{"compound": "Sn3Pb5 intermetallic", "space_group": "P-43m", "method": "r2SCAN meta-GGA", "volume [Å³/atom]": 39.5}
{"compound": "InAlP2", "space_group": "P-4m2", "system": "+1% biaxial strain in the (001) plane", "method": "DFT (PBEsol)", "volume [Å³/atom]": 22.9}
{"compound": "potassium sodium barium bromide (KNaBa2Br6)", "space_group": "R3", "method": "optPBE-vdW", "volume [Å³/atom]": 39.9}
{"compound": "B3AlSb3As", "space_group": "Amm2", "system": "at 1.5 GPa", "method": "DFT (PBEsol)", "volume [Å³/atom]": 18.9}
{"compound": "LaZrBi intermetallic", "space_group": "P4/nmm", "method": "MACE-MPA-0 (machine-learned potential)", "volume [Å³/atom]": 29.4}
{"compound": "PdPt intermetallic", "space_group": "R-3m", "method": "vdW-DF3-opt2", "volume [Å³/atom]": 15.1}
{"compound": "rubidium lithium thorium oxide (Rb2Li2ThO4)", "space_group": "C2/m", "method": "MACE-MPA-0 (machine-learned potential)", "volume [Å³/atom]": 16.7}
{"compound": "titanium tin telluride (TiSnTe6)", "space_group": "Pm", "method": "rev-vdW-DF2", "volume [Å³/atom]": 30.8}
{"compound": "ZrLi2RbKTe4", "space_group": "P2", "method": "DFT (PBEsol)", "volume [Å³/atom]": 33.9}
{"compound": "B2NAs", "space_group": "Pmn21", "method": "DFT (PBEsol)", "volume [Å³/atom]": 9.4}
{"compound": "titanium zirconium sulfide (TiZrS4)", "space_group": "Cm", "method": "HSE06+D3(BJ)", "volume [Å³/atom]": 20.0}
{"compound": "Zn2GeSiAs4", "space_group": "I-42m", "method": "DFT-LDA", "volume [Å³/atom]": 21.3}